Calculated properties

Formula & Space group & System & Functional & Result \\
\hline
GeSiN2O & Cm & +3% biaxial strain in the (001) plane & DFT (LDA) & theoretical smallest valence-to-conduction band gap at the same k-point 3.356 eV \\
W₃MoSe₈ & Imm2 & - & PBE+D3(BJ) & unit-cell parameter a 3.280 Å; b lattice parameter 25.54 Å; lattice constant c 5.682 Å; density 8.924 g/cm³; average distance from each atom to its closest neighbor 2.533 Å; smallest first-neighbour distance of molybdenum 2.530 Å \\
ScAlN₂ & R3̄m & - & AM05 & theoretical E_g 0.4 eV \\
Nb₄IrCu₃ & P4/mmm & - & MACE-MPA-0 (machine-learned potential) & volume per atom 15 Å³/atom \\
zinc-blende ZnS & - & - & Stillinger-Weber (force field) & energy relative to wurtzite 0.00 meV/atom \\
MgNiO₂ & R3̄m & +1.2% (0001) biaxial strain & DFT-PBEsol & highest spin magnetic moment among all atomic sites 1.510 Bohr magnetons; strain energy per atom 2.637 meV/atom; average of the two in-plane principal stresses (tension taken as positive) 4.084 GPa \\
spinel CuCo₂Se₄ & - & - & DFT (LDA) & mean density of states in a window of roughly ±0.4 eV centred on E_F 0.434 states/eV per atom \\
ScInAl₂N₄ & P3m1 & -3% (101̄0) biaxial strain & hybrid DFT (HSE06) & theoretical smallest valence-to-conduction band gap at the same k-point 2.712 eV \\